Simulation summary

## slab of Si(100)-(2×1) with each dimer atom capped by one H and HCl subsequently added at an areal density of 5.1 nm⁻², recoil ejection of SiH3 from the surface, COM kick to SiH$_3$ along the outward normal, 1 Si-Si bond to slab, group's Si at depth 2.39 Å from topmost atom, A$_{cell}$ = 1.18 nm², T = 0 K
r2SCAN results
remark: Bader's method divides the host's own bonds unreliably
Bader partial charge on the recoil silicon atom before it is kicked: 1.98 e
average Bader charge on the bonded Si neighbours prior to recoil: -0.04 e